DFT results

Q: What does MS-B86bl give for Co4 Fe1 Ga3 [Pmmm] (remark: doubtful)?
A: The electronic DOS in a window of about ±0.2 eV centered on the Fermi energy is 0.390 states/eV per atom, the near-EF spin polarization is 30.18 % and the maximum atom-resolved spin moment is 2.953 μ_B.

Q: What does PBEsol give for Hf2 O8 Ti1 Zr1 [Pm] (+2% uniaxial strain along [001])?
A: The a-axis lattice constant is 6.251 Å, the b is 3.918 Å, the lattice parameter c is 9.621 Å, the calculated density is 4.398 g/cm^3, the mean nearest-neighbor separation is 1.931 Å and the minimum distance from Ti to its nearest neighbors is 1.799 Å.

Q: What does SCAN give for Mg2 N3 P1 [Cmc21] (+2.4% biaxial strain in the (100) plane, other dimensions held)?
A: The me* is 0.38 m0.

Q: What does PBEsol give for B1 Fe3 [Pnma] (+1.5% uniaxial strain along [001])?
A: The magnetization M is 1.2 μ_B/atom.